With DFT (r2SCAN), we obtain for the (10-14) surface of BaSrO2 (R-3m) an ionization potential (IP) of 3.5 eV.
Calculations on the (10-1) surface of Li2GeO3 (C2/m) with DFT (r2SCAN) yield an ionization potential (IP) of 6.3 eV.
With DFT (r2SCAN), we obtain for the (110) facet of Ti$_5$TcO$_{12}$ (P-42$_1$m, No. 113) an ionization potential (IP) of 5.8 eV.
Calculations on the (021) facet of CaPt$_3$O$_6$ (Cmmm, No. 65) with DFT (r2SCAN) yield an ionization potential (IP) of 5.2 eV.
With r2SCAN+rVV10, we obtain for the (0001) facet of GaS (P-62c, No. 190) an ionization potential (IP) of 6.2 eV. In experiments on GaS (P63/mmc), the ionisation energy is 6.5 eV.
Calculations on the (110) facet of NbO$_2$Cl (P4/n, No. 85) with DFT (r2SCAN) yield an ionization potential (IP) of 8.2 eV.
With r2SCAN+rVV10, we obtain for the (11-1) facet of Cs$_4$Bi$_2$O$_5$ (P2$_1$/m, No. 11) an ionization potential (IP) of 3.4 eV.
Calculations on the (011) surface of KGa3O5 (P212121) with DFT (r2SCAN) yield an ionization potential (IP) of 6.0 eV.
With DFT (r2SCAN), we obtain for the (010) facet of Li$_2$PbO$_2$ (P-1, No. 2) an ionization potential (IP) of 4.9 eV.
Calculations on the (01-18) facet of PbLa$_2$O$_4$ (R-3m, No. 166) with DFT (r2SCAN) yield an ionization potential (IP) of 4.6 eV.
Calculations on the (110) facet of In$_2$SnO$_5$ (Cmcm, No. 63) with DFT (r2SCAN) yield an ionization potential (IP) of 6.7 eV.